* LiAl5O2N4 in P2/m, (100) face: r2SCAN ionisation energy 5.52 eV
* NaCaCuSi in Pmn21, (100) face: r2SCAN ionisation energy 2.31 eV
* GeSi in P21, (001) face: r2SCAN ionisation energy 5.03 eV
* CuAlTe2 in I-42d, (110) face: r²SCAN+rVV10 ionisation energy 5.19 eV
* CsLa3P2Se2 in R-3m, (0001) face: r2SCAN ionisation energy 1.50 eV
* CsNi2SiAsO7 in R-3, (0001) face: r²SCAN+U+rVV10 ionisation energy 4.16 eV
* HgZn3Si4As8 in P2221, (110) face: r2SCAN ionisation energy 5.23 eV
* RbNaCuP in Pmmn, (010) face: r2SCAN ionisation energy 1.46 eV
* Sc2Ge2O7 in P41212, (101) face: r2SCAN ionisation energy 7.14 eV
* PtOsP8F24 in R3m, (11-20) face: r²SCAN+rVV10 ionisation energy 6.25 eV
* NaSr4GaAs2Te3 in C2/c, (103) face: r²SCAN+rVV10 ionisation energy 4.12 eV
* YZnAsS in R3m, (11-20) face: r²SCAN+rVV10 ionisation energy 4.56 eV
* HfTaN3 in R-3, (01-12) face: r2SCAN ionisation energy 4.96 eV
* anatase-type ZrO2 in I41/amd, (101) face: PBEsol ionisation energy 7.22 eV
* Cd2TeO5 in Cmcm, (001) face: r2SCAN ionisation energy 6.94 eV
* CsCd2F5·2H2O in Immm, (010) face: r²SCAN+rVV10 ionisation energy 6.90 eV